Crystal & Space group & System & Theory & Remark & Calculated band gap [eV] & experiment \\
\hline
(001)-oriented Sc$_3$As$_2$Se surface & Immm & 11.5 Å film & HSE & - & 0.00 & - \\
CuAgSiSSe$_2$ & P2$_1$ & - & MS0 & - & 1.20 & - \\
(11-20)-oriented BaThSb$_2$ surface & R-3m & 11.5 Å film & GGA-PBEsol & - & 0.00 & - \\
CoNi$_2$ & - & (001) slab, about 12 Å thick ({111} on the underlying cubic axes), with Pt for the outermost Ni & HSE & - & 0.00 & - \\
(100)-oriented Fe$_2$Pd$_6$Ag surface & C2/m & 8.1 Å film & HSE & - & 0.00 & - \\
(001)-oriented BaCuSn$_2$ surface & Cmcm & 4.6 Å film & GGA-PBEsol & - & 0.00 & - \\
Ti$_2$CrCN$_2$ & Immm & - & HSE & - & 0.00 & - \\
(100)-oriented CaAuGa surface & C2/m & 7.7 Å film & HSEsol & - & 0.00 & - \\
(100)-oriented NbPtPd$_4$ surface & Cmmm & 7.8 Å film & r²SCAN & - & 0.00 & - \\
(101)-oriented Sc$_4$ZrAg surface & P4/mmm & 9.3 Å film & HSEsol & - & 0.00 & - \\
WMoRu$_6$ & P-3m1 & - & r²SCAN & - & 0.00 & - \\
(11-20)-oriented BeHfSi surface & P6$_3$/mmc & 5.5 Å film & HISS & - & 0.00 & - \\
TaNb$_5$W$_2$ & I4/mmm & - & HISS & - & 0.00 & - \\
Ti6RuCu5 & Cmm2 & (010) surface, 6.5 Å film & HSE & - & 0.00 & - \\
(11-20)-oriented BaBi$_2$O$_6$ surface & P-31m & 5.6 Å film & DFT-LDA & - & 0.78 & bulk BaBi2O6 (P-31m): optical gap = 2.6 eV (diffuse reflectance) \\
(010)-oriented Ag$_2$AsSe$_3$ surface & Imm2 & 6.0 Å film & HSE & - & 0.00 & - \\
CaO$_2$ (calcium peroxide) & Immm & (001) slab, 6.8 Å film & HSEsol & - & 3.67 & - \\
BaMgAu$_2$Zn & I-4m2 & - & HSE & - & 0.00 & - \\
(010)-oriented CaP$_4$ surface & P2$_1$/c & 10.3 Å film & HISS & - & 1.63 & - \\
(010)-oriented Sr$_2$GeNAs surface & P2$_1$/m & 5.9 Å film & HSE & - & 0.83 & - \\
half-Heusler TaCoSn & F-43m & (110) surface, 10.4 Å film & r²SCAN & - & 0.00 & - \\
(001)-oriented NbNiGe surface & I4/mmm & 19.3 Å film & HSEsol & - & 0.00 & - \\
(100)-oriented SrScSb surface & P4/nmm & 9.0 Å film & r²SCAN & - & 0.00 & - \\
IrNiCuAl & - & (110) film, about 8 Å thick, with Co for the outermost Al & HSE & - & 0.00 & - \\
CdSnO$_3$ (cadmium metastannate) & R3c & - & HSE06@PBE & - & 2.33 & CdSnO3 (perovskite): band gap = 3.0 eV \\
(100)-oriented Ru$_3$RhAl$_4$ surface & I4/mmm & 10.5 Å film & HISS & - & 0.00 & - \\
(11-20)-oriented MnMoP$_2$ surface & P6$_3$/mmc & 8.0 Å film & r²SCAN & doubtful: the cell isn't fully relaxed & 0.00 & - \\
NiGaSnSiO$_6$ & R3 & - & r²SCAN & - & 0.00 & - \\
NaO (sodium peroxide) & P6$_3$/mmc & (11-20) slab, 9.2 Å film & HISS & - & 3.83 & - \\
(110)-oriented LaYInGa surface & P4mm & 5.2 Å film & r²SCAN & - & 0.00 & - \\
IrZn2Ge & P63/mmc & (0001) surface, 8.2 Å film & HISS & - & 0.00 & - \\
ScZr$_3$S & Pm-3m & - & r²SCAN & - & 0.00 & - \\